Crystal; Symmetry; Case; Theory; Remark; Fermi contact term for ⁶⁹Ga [MHz]; b(⁶⁹Ga) (axial hf term, A∥ = a + 2b) [MHz]
monoclinic IGZO; P2/m, No. 10; substitutional Li on the Zn site next to interstitial H, Ga and Zn ordered in rows, charge +1, spin 1/2, about C1 symmetry, nucleus: Ga with 5 O at 1.85 to 2.11 Å, 1.97 Å from the atom with the most spin; HSE; the isotropic part lacks core polarization; -62.4; -1.04
beta-gallium(III) oxide; -; substitutional Cu on the Ga site, charge +1, spin 3/2, on the Ga site with 6 O at a mean 2.00 Å, about Cs symmetry, nucleus: Ga with 4 O at 1.82 to 1.89 Å, 3.4 Å from the atom with the most spin, mean of 2 alike; r²SCAN on HSE06 geometries; "the isotropic part lacks core polarization; in a test radical the isotropic part was over 25% off the all-electron value"; -17.6; 0.65
wurtzite GaN; P63mc; O on N's site next to a vacancy of Ga, charge -1, spin 1/2, about C1 symmetry, nucleus: Ga with 4 N at 1.92 to 1.95 Å, 1.92 Å from the atom with the most spin; r²SCAN on HSE06 geometries; "the isotropic part lacks core polarization; in a test radical the isotropic part was over 25% off the all-electron value"; -104; 0.87
α-quartz silica; -; substitutional B on the Si site next to substitutional Ga on the Si site, charge -1, spin 1/2, about C1 symmetry, nucleus: Ga with 4 O at 1.78 to 1.91 Å, part of the defect, 1.91 Å from the atom with the most spin; DD-PBE0 on HSE06 geometries; the isotropic part lacks core polarization; -77.7; 1.98
zinc-blende GaP; F-43m; O on P's site, charge 0, spin 1/2, about C3v symmetry, nucleus: Ga with 1 O at 2.00 Å and 3 P at 2.36 to 2.40 Å, 3.74 Å from the atom with the most spin, mean of 3 alike; r²SCAN on HSE06 geometries; "the isotropic part lacks core polarization; in a test radical the isotropic part was over 25% off the all-electron value"; 63.8; 5.46
gallium arsenide; -; arsenic–gallium divacancy, charge +1, spin 1/2, about Cs symmetry, nucleus: Ga with 4 As at 2.44 to 2.48 Å, 2.45 Å from the atom with the most spin, mean of 2 alike; r²SCAN on HSE06 geometries; "sensitive to the k-mesh; the isotropic part lacks core polarization; in a test radical the isotropic part was over 25% off the all-electron value"; -25.6; 6.34